Calculated properties

- Ni2Al3 in P-3m1, D513 structure, in tension along [0001], other stresses relaxed: DFT (r2SCAN) true tensile stress (at 1% tensile strain) 2.86 GPa, true tensile stress (at 2.5% tensile strain) 6.59 GPa, true tensile stress (at 5% tensile strain) 11.8 GPa, true tensile stress (at 7.5% tensile strain) 15.8 GPa, true tensile stress (at 10% tensile strain) 18.8 GPa, true tensile stress (at 12.5% tensile strain) 21.1 GPa
- NiSi2 in Fm-3m, fluorite-type structure, in tension along [110], other stresses relaxed: RPBE (remark: past the first instability in r2SCAN) true tensile stress (at 17.5% tensile strain) 17.0 GPa, true tensile stress (at 20% tensile strain) 18.2 GPa, true tensile stress (at 22.5% tensile strain) 18.4 GPa, true tensile stress (at 23.8% tensile strain) 18.3 GPa, true tensile stress (at 25% tensile strain) 16.6 GPa
- ZrB$_{2}$ in P6/mmm, #191, AlB$_{2}$ structure, under uniaxial tensile stress along [10-10]: RPBE true tensile stress (at 1% tensile strain) 4.99 GPa, true tensile stress (at 2.5% tensile strain) 11.9 GPa, true tensile stress (at 5% tensile strain) 21.5 GPa, true tensile stress (at 7.5% tensile strain) 27.6 GPa, true tensile stress (at 8.8% tensile strain) 29.0 GPa, true tensile stress (at 10% tensile strain) 29.9 GPa
- W in Im-3m, #229, ordered Sn-for-W substitution (1 per 16 W sites), charge-neutral W$_{15}$Sn cell with Pm-3m symmetry, uniaxial tensile loading along [100], all other stress components relaxed to zero: DFT-PBEsol true tensile stress (at 1% tensile strain) 3.42 GPa, true tensile stress (at 2.5% tensile strain) 8.14 GPa, true tensile stress (at 5% tensile strain) 14.6 GPa, true tensile stress (at 7.5% tensile strain) 19.3 GPa, true tensile stress (at 10% tensile strain) 21.7 GPa, true tensile stress (at 12.5% tensile strain) 22.6 GPa
- AlCo in Pm-3m, #221, under uniaxial strain perpendicular to (100), in-plane lattice parameters fixed: DFT (r2SCAN) (remark: run without spin, though a magnetic state lies lower at the highest stress; past the first instability in r2SCAN) true tensile stress (at 66% tensile strain) 40.9 GPa, true tensile stress (at 69% tensile strain) 40.2 GPa
- Mo in Im-3m, #229, ordered Ir-for-Mo substitution (1 per 16 Mo sites), charge-neutral Mo$_{15}$Ir cell with Pm-3m symmetry, uniaxial tensile loading along [100], all other stress components relaxed to zero: DFT (r2SCAN) true tensile stress (at 12.5% tensile strain) 25.3 GPa, true tensile stress (at 13.8% tensile strain) 24.5 GPa, true tensile stress (at 15% tensile strain) 23.3 GPa
- AlTi$_{2}$C in P6$_{3}$/mmc, #194, MAX structure, stretched along [10-10] with every other stress component held at zero: RPBE true tensile stress (at 1% tensile strain) 2.66 GPa, true tensile stress (at 2.5% tensile strain) 6.40 GPa, true tensile stress (at 5% tensile strain) 12.0 GPa, true tensile stress (at 7.5% tensile strain) 16.7 GPa, true tensile stress (at 10% tensile strain) 20.6 GPa, true tensile stress (at 12.5% tensile strain) 23.6 GPa
- Cu in Fm-3m, #225, ordered Ru-for-Cu substitution (1 per 16 Cu sites), Cu$_{15}$Ru (neutral, Im-3m), loaded in tension along [110] with the transverse and shear stresses relaxed: DFT-PBEsol true tensile stress (at 1% tensile strain) 1.48 GPa, true tensile stress (at 2.5% tensile strain) 3.26 GPa, true tensile stress (at 5% tensile strain) 5.12 GPa, true tensile stress (at 6.2% tensile strain) 5.49 GPa, true tensile stress (at 7.1% tensile strain) 5.57 GPa, true tensile stress (at 7.5% tensile strain) 5.55 GPa
- WC in P-6m2, #187, WC structure, uniaxial tensile stress along [0001] superimposed on a constant 8 GPa hydrostatic pressure, stress and strain measured from the pressurized state: DFT (r2SCAN) true tensile stress (at 1% tensile strain) 9.59 GPa, true tensile stress (at 2.5% tensile strain) 23.1 GPa, true tensile stress (at 5% tensile strain) 43.4 GPa, true tensile stress (at 7.5% tensile strain) 60.7 GPa, true tensile stress (at 10% tensile strain) 75.6 GPa, true tensile stress (at 12.5% tensile strain) 88.3 GPa
- CoFe in Pm-3m, in tension along [100], other stresses relaxed: DFT (r2SCAN) true tensile stress (at 15% tensile strain) 21.0 GPa, true tensile stress (at 17.5% tensile strain) 22.2 GPa, true tensile stress (at 19.2% tensile strain) 22.9 GPa, true tensile stress (at 20% tensile strain) 22.7 GPa, true tensile stress (at 21.2% tensile strain) 21.9 GPa, true tensile stress (at 22.5% tensile strain) 19.3 GPa
- AlMo$_{3}$ in Pm-3n, #223, Cr$_{3}$Si structure, under uniaxial tensile stress along [111]: DFT-PBEsol true tensile stress (at 1% tensile strain) 2.85 GPa, true tensile stress (at 2.5% tensile strain) 6.91 GPa, true tensile stress (at 5% tensile strain) 13.2 GPa, true tensile stress (at 7.5% tensile strain) 18.6 GPa, true tensile stress (at 10% tensile strain) 23.3 GPa, true tensile stress (at 12.5% tensile strain) 27.2 GPa
- Ru in P6$_{3}$/mmc, #194, ordered Mg-for-Ru substitution (1 per 16 Ru sites), cell formula Ru$_{15}$Mg, SG P-6m2, charge 0, tensile axis [0001], other σ$_{ij}$ = 0: DFT-PBEsol true tensile stress (at 15% tensile strain) 33.5 GPa, true tensile stress (at 17.5% tensile strain) 32.9 GPa, true tensile stress (at 20% tensile strain) 31.6 GPa
- ZrO$_{2}$ in P2$_{1}$/c, #14, baddeleyite, a < b < c, β = 99°, uniaxial tensile stress along [100]: DFT (r2SCAN) true tensile stress (at 1% tensile strain) 2.21 GPa, true tensile stress (at 2.5% tensile strain) 5.74 GPa, true tensile stress (at 5% tensile strain) 11.7 GPa, true tensile stress (at 7.5% tensile strain) 17.3 GPa, true tensile stress (at 8.8% tensile strain) 19.9 GPa, true tensile stress (at 10% tensile strain) 22.4 GPa
- PdCu in Pm-3m, #221, stretched along [100], otherwise unconstrained: DFT (r2SCAN) (remark: past the first instability in r2SCAN) true tensile stress (at 7.5% tensile strain) 1.71 GPa, true tensile stress (at 8.8% tensile strain) 1.68 GPa, true tensile stress (at 10% tensile strain) 1.43 GPa
- MoP in P-6m2, #187, WC structure, under uniaxial tensile stress along [0001]: RPBE (remark: past the first instability in r2SCAN) true tensile stress (at 32.5% tensile strain) 45.6 GPa, true tensile stress (at 35% tensile strain) 46.7 GPa, true tensile stress (at 37.5% tensile strain) 46.9 GPa, true tensile stress (at 40% tensile strain) 46.2 GPa, true tensile stress (at 42.5% tensile strain) 43.5 GPa